First-principles data

DFT-r2SCAN gives WTbB4 (Pbam, no. 55) a vibrational free energy (50 K) of 86 meV/atom, a vibrational free energy (100 K) of 85 meV/atom, a vibrational free energy (200 K) of 78 meV/atom, a vibrational free energy (298 K) of 66 meV/atom, a vibrational free energy (600 K) of -4 meV/atom and a vibrational free energy (1000 K) of -149 meV/atom.